Computed values

At the DFT-PBEsol level, Cs2AgCl7 (I4/mmm) shows a C33 of 36.84 GPa, a C44 of 3.74 GPa and a polycrystalline Poisson's ratio ν (Hill average) of 0.315.
At the DFT-PBEsol level, TaWSi2C4 (#156) shows an average volume per atom of 11.7 Å^3/atom.
At the HSE12s level, CsSnSb (#160) (lattice parameters set to RbSnSb values) shows a calculated band-gap energy of 0.65 eV.
According to DFT-r2SCAN, GaAlInB2N5 (#8) (remark: doubtful: the cell and its end members may not have kept one structure) has a formation energy referenced to the Cm phases of GaAl2B2N5 and GaIn2B2N5 of 38.47 meV per atom.